Computed values

1. bare anatase TiO2(101), F atom (bonded to 2 Ti of the surface) of reacted NF3 (split into NO (with O from the slab, with no bond to the surface) and 3 × F (on Ti)), coverage 0.86 per nm²: PBEsol ΔSCF on r²SCAN+rVV10 geometries (remark: its lab check passed, but had no case like this; other products may be lower) core-level F 1s binding energy (from the vacuum level of the adsorbate-free surface, calibrated to one measured line) 690.44 eV
2. bare β-Ga2O3(010), F atom (in C4F5; bonded to C; F-C 1.39 Å; one of 4 alike) of reacted hexafluorobutadiene (split into F (on Ga) and C4F5 (on Ga and O)), coverage 0.73 per nm²: PBEsol ΔSCF on r²SCAN+rVV10 geometries (remark: its lab check passed, but had no case like this; the surface is metastable, as it has a lower form; other products may be lower) core-level F 1s binding energy (from the vacuum level of the adsorbate-free surface, calibrated to one measured line) 691.88 eV
3. clean Ta(110) surface, F atom (bonded to 3 Ta of the surface; one of 5 alike) of reacted SF6 (split into FS (on Ta) and 5 × F (on Ta)), coverage = 0.81/nm2: RPBE ΔSCF on r²SCAN+rVV10 geometries (remark: its lab check passed, but had no case like this; other products may be lower) core-level F 1s binding energy (from the Fermi level, calibrated to one measured line) 685.44 eV
4. bare Ir(111), F atom (bonded to Ta; 3.1 Å above the adsorbate-free surface's top heavy atom; one of 2 alike) of intact adsorbed TaF5, coverage 0.98 per nm²: PBEsol ΔSCF on r²SCAN+rVV10 geometries (remark: its lab check passed, but had no case like this) core-level F 1s binding energy (from the Fermi level, calibrated to one measured line) 684.43 eV
5. 4H-SiC(0001), with one H on each top Si atom, F atom (bonded to Si of the surface; accepting an H bond from F) of reacted F2 (split into F (on Si) and HF (with H from the slab, with no bond to the surface)), coverage 1.02 per nm²: HSE06 ΔSCF on r²SCAN+rVV10 geometries (remark: other products may be lower) core-level F 1s binding energy (from the vacuum level of the adsorbate-free surface, calibrated to one measured line) 691.29 eV
6. Al₂O₃ on In₃GaZn₂O₈ (both amorphous), added F atom (bonded to 2 Al at 1.78 to 1.87 Å with an angle of 132°; 1.8 Å into the amorphous Al2O3 from the interface) at an O vacancy with added F (charge +1; 1.8 Å into the amorphous Al2O3 from the interface) in a stack: PBEsol ΔSCF on HSE06 geometries (remark: atoms' shifts narrowly missed their lab check; one small model of the interface; includes a wider rearrangement of the stack) core-level F 1s binding energy (on a scale that puts the mean O 1s line of the amorphous Al2O3 at 531 eV, calibrated to one measured line of each element) 686.81 eV
7. amorphous SiO₂ bearing 4.1 fluorine atoms per square nanometer, surface F atom (bonded to Si, and to Al of the adsorbate; 0.5 Å below the adsorbate-free surface's top heavy atom) beside intact adsorbed AlMe2Cl, coverage = 0.69/nm2: PBEsol ΔSCF on r²SCAN+rVV10 geometries (remark: its lab check passed, but had no case like this; one small patch, and a learned potential made the glass; the surface is metastable, as it has a lower form; at best metastable, as a reacted form is lower) core-level F 1s binding energy (from the vacuum level of the adsorbate-free surface, calibrated to one measured line) 694.22 eV
8. silicon (100) surface in the 2×1 reconstruction with one fluorine atom bonded to each dimer atom, surface F atom (bonded to Si of the adsorbate; 0.2 Å above the adsorbate-free surface's top heavy atom) beside reacted Si(OEt)4 (split into C6H15FO3Si (with F from the slab, with no bond to the surface) and C2H5O (on Si)), coverage = 0.85/nm2: r²SCAN ΔSCF on r²SCAN+rVV10 geometries (remark: its lab check passed, but had no case like this; other products may be lower) core-level F 1s binding energy (from the vacuum level of the adsorbate-free surface, calibrated to one measured line) 691.68 eV